First-principles data

## a-HfO2 (6.7 OH/nm²), reaction Si2H6 → SiH2(SiH3)* + H*, 1.19 nm² supercell
r²SCAN+rVV10 results
remark: this method missed its lab check on barriers; a lower path may exist; one patch of a glass that a learned potential made; other bonds change too; the saddle may be that of another motion
activation barrier relative to the adsorbed state: 0.89 eV
ETS relative to the separated reactants: 0.28 eV

## clean Mo(110), reaction C3H9Si* → CH3* + C2H6Si* at a full inhibitor layer of (diethylamino)trimethylsilane (bound by SiMe3(NEt2) → C4H10N* + SiC3H9*; 1.3 per nm²), 1.54 nm² supercell
optB88-vdW//r²SCAN+rVV10 results
remark: r2SCAN+rVV10 missed its lab check on layers' densities and losses
energy barrier: 0.48 eV